Computed values

wurtzite ZnO (P63mc), Cu on Zn's site next to Li on Zn's site, charge -1, spin 1/2, about Cs symmetry, nucleus: Zn with 4 O at 1.97 to 1.98 Å, 3.25 Å from the atom with the most spin, mean of 2 alike
functional: hybrid DFT (HSE06)
remark: the isotropic part lacks core polarization
principal component of A(⁶⁷Zn) with the smallest absolute value: 0.44 MHz
zinc-67 hyperfine interaction along the principal axis of intermediate coupling strength: 0.77 MHz
⁶⁷Zn A-tensor principal value (largest by magnitude): 1.52 MHz

monoclinic ZnGaInO4 (P2/m), technetium replacing gallium, Ga and Zn ordered in rows, charge +1, spin 3/2, about Cs symmetry, nucleus: Zn with 4 O at 1.96 to 2.02 Å, 3.41 Å from the atom with the most spin, mean of 2 alike
functional: hybrid DFT (HSE06)
remark: the isotropic part lacks core polarization
principal component of A(⁶⁷Zn) with the smallest absolute value: 3.88 MHz
zinc-67 hyperfine interaction along the principal axis of intermediate coupling strength: 3.92 MHz
⁶⁷Zn A-tensor principal value (largest by magnitude): 4.83 MHz

beta-Ga2O3 (C2/m), Cl on O's site next to Zn on Ga's site, charge +1, spin 1/2, on the Ga site with 4 O at a mean 1.84 Å and the O site with 3 Ga at a mean 1.91 Å, about C1 symmetry, nucleus: Zn with 3 O at 1.84 to 1.93 Å and 1 Cl at 2.31 Å, part of the defect, 1.93 Å from the atom with the most spin
functional: hybrid DFT (HSE06)
remark: the isotropic part lacks core polarization
principal component of A(⁶⁷Zn) with the smallest absolute value: -11.6 MHz
zinc-67 hyperfine interaction along the principal axis of intermediate coupling strength: -12.0 MHz
⁶⁷Zn A-tensor principal value (largest by magnitude): -14.1 MHz

alpha-Al2O3, V_Al–Zn_Al complex, charge -2, spin 1, about C1 symmetry, nucleus: Zn with 6 O at 1.93 to 2.20 Å, part of the defect, 3.75 Å from the atom with the most spin
functional: hybrid DFT (HSE06)
remark: the isotropic part lacks core polarization
principal component of A(⁶⁷Zn) with the smallest absolute value: -8.03 MHz
zinc-67 hyperfine interaction along the principal axis of intermediate coupling strength: -13.4 MHz
⁶⁷Zn A-tensor principal value (largest by magnitude): -14.4 MHz